First-principles data

Within RPA@PBEsol, TaPtCoZn (space group F4̄3m) (remark: not the ground state; doubtful: it includes the strain energy of another functional's geometry) is found to have an E_f of -0.35 eV/atom. SrScPt₂Ga₂ (space group P3̄m1) was studied in HSE06 hybrid DFT, where its E_f equals -1.07 eV/atom. Pd₂Te (space group P6₃/mmc) was studied in HSE06 hybrid DFT, where its E_f equals -0.40 eV/atom. BaCr₄InO₇ (space group F4̄3m) was studied in r2SCAN meta-GGA, where its E_f equals -1.92 eV/atom. Within DFT (PBEsol), MgAuZn₂Ge (space group I4mm) is found to have an E_f of -0.19 eV/atom. Within MS2, Na₂TlPTe₄ (space group I4̄2m) is found to have an E_f of -0.35 eV/atom. Within r2SCAN meta-GGA, BAl₂P₂As (space group P3m1) is found to have an E_f of -0.39 eV/atom. AgHg₂GaSe₂S₂ (space group P1) was studied in DFT (PBEsol), where its E_f equals -0.34 eV/atom. Within r²SCAN+rVV10, SrPdS2O (space group Cmcm) is found to have an E_f of -1.21 eV/atom. W₂AlInS₈ (space group Cm) was studied in r²SCAN-L (remark: doubtful: it includes the strain energy of another functional's geometry), where its E_f equals -0.68 eV/atom. ZrRu3Ge2Si2 (space group Pm) was studied in DFT (PBEsol), where its E_f equals -0.38 eV/atom. Within optPBE-vdW, 2H-niobium(IV) sulfide (space group P6₃/mmc) (initial structure trigonal prismatic 2H) is found to have an E_f of -1.21 eV/atom. Experiment gives NbS2 (phase not stated) a formation enthalpy of -356 kJ/mol (298.15 K). Within rVV10, HfNbSe₂Te₂ (space group P3m1) is found to have an E_f of -0.76 eV/atom. ordered Sn₁.₅Ge₂.₅Pb₃ (space group Cm) was studied in SG4 (remark: doubtful: it includes the strain energy of another functional's geometry), where its E_f equals 0.25 eV/atom. tristrontium diarsenide (space group R3̄c) was studied in PET-OMat-S (machine-learned potential), where its E_f equals -1.09 eV/atom. In the lab, Sr3As2 (phase not stated) shows a formation enthalpy of -147.3 kcal/mol (298 K). Within SevenNet-0 (machine-learned potential), W2SnTe4Se2 (space group P3m1) (remark: doubtful: it includes the strain energy of another functional's geometry) is found to have an E_f of -0.17 eV/atom.